Simulation summary

[DD-PBE0] an O vacancy holding one H in amorphous InGaZnO4 (cooled at 270 K/ps), mean over sites (remark: a learned potential made the glass; not checked against measurements; leaves out sites that trap nothing, so probably too deep for the whole film; some of its traps are shallow in r2SCAN, and may ionise in a larger cell): (+1/-1) level's depth below the conduction band minimum = -0.19 eV, +1/-1 defect level depth below the conduction band edge (positive = below EC), after any hop to a lower-energy site in each charge state = -0.32 eV
[PBEsol ΔSCF on r2SCAN+rVV10 geometries] amorphous SiO2 with 4.1 OH per nm², C atom (in C4H10O2Si; bonded to 3 H and C; one of 2 alike) of the adsorbed product of the step O-H* + O-Si(OEt)3* → (O)2Si(OEt)2* + EtOH (earlier: Si(OEt)4 binds at O-H and loses OEt as EtOH), coverage 0.69 per nm² (remark: its lab check passed, but had no case like this; one small patch, and a learned potential made the glass; the surface is metastable, as it has a lower form; the product may have lower forms): EB(C 1s) (adsorbate-free surface E_vac = 0, calibrated to one experimental line) = 290.52 eV